Computed values

At the r2SCAN + SOC level, holes in TmCuPb (P63mc) (remark: The undoped crystal's own electrons and holes change the coefficient by 10 μV/K or more up to 10²⁰ per cm³ at 300 K, up to 10²¹ at 600 K and up to 10²¹ at 900 K, and the second set's often at heavier doping and lower temperature too. Those values, of which some even have their sign reversed, hang on the overlap, and on giving electrons and holes the same relaxation time. r2SCAN can close a real gap. In the DFT code and without spin-orbit coupling, HSE06 gives these bands no gap) shows a 600 K Seebeck coefficient when doped to 1e+18 carriers per cubic centimeter of -26 μV/K, a 600 K Seebeck coefficient when doped to 1e+19 carriers per cubic centimeter of -26 μV/K, a 600 K Seebeck coefficient when doped to 1e+20 carriers per cubic centimeter of -25 μV/K and a 600 K Seebeck coefficient when doped to 1e+21 carriers per cubic centimeter of 4 μV/K. At the r2SCAN+U level, MoCoSr2O6 (P-1) (remark: without LO-TO splitting) shows a highest Γ-point phonon frequency of 803 cm-1. At the r2SCAN + SOC level, positive charge carriers (holes) in Nb2CuSrO6F (I-4m2) (remark: The undoped crystal's own electrons and holes change the coefficient by 10 μV/K or more up to 10²⁰ per cm³ at 300 K, up to 10²¹ at 600 K and up to 10²¹ at 900 K, and the second set's often at heavier doping and lower temperature too. Those values, of which some even have their sign reversed, hang on the gap, and on giving electrons and holes the same relaxation time. r2SCAN usually makes a gap too narrow. HSE06 gives these bands a gap of 1.28 eV; The holes are so heavy that they may hop rather than move in bands, which the calculation assumes) shows a 300 K Seebeck coefficient when doped to 1e+18 carriers per cubic centimeter of -303 μV/K, a 300 K Seebeck coefficient when doped to 1e+19 carriers per cubic centimeter of -217 μV/K, a 300 K Seebeck coefficient when doped to 1e+20 carriers per cubic centimeter of 256 μV/K and a 300 K Seebeck coefficient when doped to 1e+21 carriers per cubic centimeter of 127 μV/K. At the HSE06 + SOC level, electrons in the conduction band of ZnBaB2O5 (C2) shows a 300 K Seebeck coefficient when doped to 1e+18 carriers per cubic centimeter of -408 μV/K, a 300 K Seebeck coefficient when doped to 1e+19 carriers per cubic centimeter of -217 μV/K and a 300 K Seebeck coefficient when doped to 1e+20 carriers per cubic centimeter of -71 μV/K.